Calculated properties

| compound | case | theory | remark | solution energy (taking up bixbyite Lu2O3 and giving off rutile TiO2) [eV per Lu] | vacuum-level offset of the doped film minus that of the undoped film (dopant-side face relative to the opposite face) [eV] |
|---|---|---|---|---|---|
| a free-standing (110) film of 6 cation layers cut from rutile (P42/mnm) TiO2 | 2×1 cell, bare, doped with 2 Lu for Ti and 1 O vacancy per 38 Å² cell, dopants in the second cation layer | r2SCAN on r2SCAN+rVV10 geometries | not checked against measurements | 0.739 | 0.27 |